Task: estimate the r2SCAN+rVV10 result for monoclinic ZrSc₂K₂Te₆ (space group C2/m, No. 12).
Answer: calculated least direct gap with spin-orbit coupling 0.79 eV

Task: estimate the r2SCAN+rVV10 result for monoclinic RbTeSe (space group C2, No. 5).
Answer: calculated least direct gap with spin-orbit coupling 0.83 eV

Q: What does r2SCAN+rVV10 give for rhombohedral SrRaTe₂ (space group R3̄m, No. 166)?
A: The calculated least direct gap with spin-orbit coupling is 2.27 eV.

Task: estimate the r2SCAN+rVV10 result for triclinic C₂₀H₃₆Sn₂ (space group P1̄, No. 2).
Answer: calculated least direct gap with spin-orbit coupling 2.72 eV